Calculated properties

HSE06 run on Nd2O2Te (space group I4/mmm), holes finished: Seebeck coefficient at 600 K and a carrier concentration of 1e+18 cm⁻³ = 703 μV K⁻¹, Seebeck coefficient at 600 K and a carrier concentration of 1e+19 cm⁻³ = 504 μV K⁻¹, Seebeck coefficient at 600 K and a carrier concentration of 1e+20 cm⁻³ = 308 μV K⁻¹, Seebeck coefficient at 600 K and a carrier concentration of 1e+21 cm⁻³ = 125 μV K⁻¹
HSE06 with spin–orbit coupling run on InCuTeS (space group R3m), conduction electrons finished: Seebeck coefficient at 600 K and a carrier concentration of 1e+18 cm⁻³ = -30 μV K⁻¹, Seebeck coefficient at 600 K and a carrier concentration of 1e+19 cm⁻³ = -31 μV K⁻¹, Seebeck coefficient at 600 K and a carrier concentration of 1e+20 cm⁻³ = -32 μV K⁻¹, Seebeck coefficient at 600 K and a carrier concentration of 1e+21 cm⁻³ = -35 μV K⁻¹
r2SCAN with spin–orbit coupling run on BaSrC2O6 (space group C2/c), conduction electrons finished: Seebeck coefficient at 600 K and a carrier concentration of 1e+18 cm⁻³ = -666 μV K⁻¹, Seebeck coefficient at 600 K and a carrier concentration of 1e+19 cm⁻³ = -468 μV K⁻¹, Seebeck coefficient at 600 K and a carrier concentration of 1e+20 cm⁻³ = -273 μV K⁻¹, Seebeck coefficient at 600 K and a carrier concentration of 1e+21 cm⁻³ = -97 μV K⁻¹
r2SCAN with spin–orbit coupling run on GaCaLiF6 (space group P-31c), conduction electrons finished: Seebeck coefficient at 600 K and a carrier concentration of 1e+18 cm⁻³ = -519 μV K⁻¹, Seebeck coefficient at 600 K and a carrier concentration of 1e+19 cm⁻³ = -323 μV K⁻¹, Seebeck coefficient at 600 K and a carrier concentration of 1e+20 cm⁻³ = -146 μV K⁻¹
HSE06 with spin–orbit coupling run on AgZnVO4 (space group I-4), holes (remark: The holes are so heavy that they may hop rather than move in bands, which the calculation assumes) finished: Seebeck coefficient at 600 K and a carrier concentration of 1e+18 cm⁻³ = 871 μV K⁻¹, Seebeck coefficient at 600 K and a carrier concentration of 1e+19 cm⁻³ = 673 μV K⁻¹, Seebeck coefficient at 600 K and a carrier concentration of 1e+20 cm⁻³ = 474 μV K⁻¹, Seebeck coefficient at 600 K and a carrier concentration of 1e+21 cm⁻³ = 274 μV K⁻¹
HSE06 with spin–orbit coupling run on stannite-type ZnCu2SiS4, holes finished: Seebeck coefficient at 600 K and a carrier concentration of 1e+18 cm⁻³ = 678 μV K⁻¹, Seebeck coefficient at 600 K and a carrier concentration of 1e+19 cm⁻³ = 481 μV K⁻¹, Seebeck coefficient at 600 K and a carrier concentration of 1e+20 cm⁻³ = 290 μV K⁻¹, Seebeck coefficient at 600 K and a carrier concentration of 1e+21 cm⁻³ = 146 μV K⁻¹
r2SCAN with spin–orbit coupling run on Na2H4Te2O7 (space group P-1), conduction electrons finished: Seebeck coefficient at 600 K and a carrier concentration of 1e+18 cm⁻³ = -729 μV K⁻¹, Seebeck coefficient at 600 K and a carrier concentration of 1e+19 cm⁻³ = -531 μV K⁻¹, Seebeck coefficient at 600 K and a carrier concentration of 1e+20 cm⁻³ = -333 μV K⁻¹, Seebeck coefficient at 600 K and a carrier concentration of 1e+21 cm⁻³ = -140 μV K⁻¹
r2SCAN with spin–orbit coupling run on CdGa4Sb4S (space group R3m), electrons (remark: The undoped crystal's own electrons and holes change the coefficient by 10 μV/K or more up to 10¹⁸ per cm³ at 600 K and up to 10¹⁹ at 900 K, and the second set's often at heavier doping and lower temperature too. Those values hang on the gap, and on giving electrons and holes the same relaxation time. r2SCAN usually makes a gap too narrow. HSE06 gives these bands a gap of 0.55 eV) finished: Seebeck coefficient at 600 K and a carrier concentration of 1e+18 cm⁻³ = -206 μV K⁻¹, Seebeck coefficient at 600 K and a carrier concentration of 1e+19 cm⁻³ = -128 μV K⁻¹, Seebeck coefficient at 600 K and a carrier concentration of 1e+20 cm⁻³ = -104 μV K⁻¹
HSE06 with spin–orbit coupling run on BaSi (space group Cmcm), holes finished: Seebeck coefficient at 600 K and a carrier concentration of 1e+18 cm⁻³ = -2 μV K⁻¹, Seebeck coefficient at 600 K and a carrier concentration of 1e+19 cm⁻³ = -2 μV K⁻¹, Seebeck coefficient at 600 K and a carrier concentration of 1e+20 cm⁻³ = 1 μV K⁻¹, Seebeck coefficient at 600 K and a carrier concentration of 1e+21 cm⁻³ = 20 μV K⁻¹
r2SCAN with spin–orbit coupling run on HfBa2Te2S2 (space group I4/mmm), conduction electrons (remark: The undoped crystal's own electrons and holes change the coefficient by 10 μV/K or more up to 10¹⁹ per cm³ at 600 K and up to 10¹⁹ at 900 K, and the second set's often at heavier doping and lower temperature too. Those values hang on the gap, and on giving electrons and holes the same relaxation time. r2SCAN usually makes a gap too narrow. HSE06 gives these bands a gap of 0.56 eV) finished: Seebeck coefficient at 600 K and a carrier concentration of 1e+18 cm⁻³ = -134 μV K⁻¹, Seebeck coefficient at 600 K and a carrier concentration of 1e+19 cm⁻³ = -267 μV K⁻¹, Seebeck coefficient at 600 K and a carrier concentration of 1e+20 cm⁻³ = -116 μV K⁻¹
r2SCAN with spin–orbit coupling run on CaC2-III (space group C2/m), conduction electrons finished: Seebeck coefficient at 600 K and a carrier concentration of 1e+18 cm⁻³ = -582 μV K⁻¹, Seebeck coefficient at 600 K and a carrier concentration of 1e+19 cm⁻³ = -384 μV K⁻¹, Seebeck coefficient at 600 K and a carrier concentration of 1e+20 cm⁻³ = -196 μV K⁻¹, Seebeck coefficient at 600 K and a carrier concentration of 1e+21 cm⁻³ = -60 μV K⁻¹
HSE06 with spin–orbit coupling run on Sr4Al6MoO16 (space group I-4m2), holes finished: Seebeck coefficient at 600 K and a carrier concentration of 1e+18 cm⁻³ = 659 μV K⁻¹, Seebeck coefficient at 600 K and a carrier concentration of 1e+19 cm⁻³ = 461 μV K⁻¹, Seebeck coefficient at 600 K and a carrier concentration of 1e+20 cm⁻³ = 266 μV K⁻¹, Seebeck coefficient at 600 K and a carrier concentration of 1e+21 cm⁻³ = 93 μV K⁻¹
HSE06 with spin–orbit coupling run on YbPo (space group Fm-3m), conduction electrons finished: Seebeck coefficient at 600 K and a carrier concentration of 1e+18 cm⁻³ = -399 μV K⁻¹, Seebeck coefficient at 600 K and a carrier concentration of 1e+19 cm⁻³ = -337 μV K⁻¹, Seebeck coefficient at 600 K and a carrier concentration of 1e+20 cm⁻³ = -156 μV K⁻¹, Seebeck coefficient at 600 K and a carrier concentration of 1e+21 cm⁻³ = -46 μV K⁻¹
r2SCAN with spin–orbit coupling run on Ca3SiO4Br2 (space group P-1), holes finished: Seebeck coefficient at 600 K and a carrier concentration of 1e+18 cm⁻³ = 739 μV K⁻¹, Seebeck coefficient at 600 K and a carrier concentration of 1e+19 cm⁻³ = 541 μV K⁻¹, Seebeck coefficient at 600 K and a carrier concentration of 1e+20 cm⁻³ = 344 μV K⁻¹, Seebeck coefficient at 600 K and a carrier concentration of 1e+21 cm⁻³ = 156 μV K⁻¹
r2SCAN with spin–orbit coupling run on SbO(PO4) (space group C2/c), holes finished: Seebeck coefficient at 600 K and a carrier concentration of 1e+18 cm⁻³ = 820 μV K⁻¹, Seebeck coefficient at 600 K and a carrier concentration of 1e+19 cm⁻³ = 622 μV K⁻¹, Seebeck coefficient at 600 K and a carrier concentration of 1e+20 cm⁻³ = 424 μV K⁻¹, Seebeck coefficient at 600 K and a carrier concentration of 1e+21 cm⁻³ = 229 μV K⁻¹
HSE06 with spin–orbit coupling run on antiperovskite Ca3BiN (space group Pm-3m), electrons finished: Seebeck coefficient at 600 K and a carrier concentration of 1e+18 cm⁻³ = -495 μV K⁻¹, Seebeck coefficient at 600 K and a carrier concentration of 1e+19 cm⁻³ = -304 μV K⁻¹, Seebeck coefficient at 600 K and a carrier concentration of 1e+20 cm⁻³ = -136 μV K⁻¹